Simulation summary

* Fe-Ni-Ga compound Fe₂NiGa [F4̄3m, No. 216], (331) slab: DFT (r2SCAN) surface energy 2.09 J/m2